DFT results

* FeCo2Pt (P2/m): optB86b-vdW computed band gap 0.00 eV
* Ti3ReS8 (Pmm2), in the Mo3ReS8 lattice: PBE computed band gap 0.00 eV
* Ag6STeBr2 (C2), in the Ag6STeI2 lattice: HSE06@PBE computed band gap 1.29 eV
* VRuO4 (Cmmm), ε_[001] = -1.2%, uniaxial: vdW-DF-cx computed band gap 0.00 eV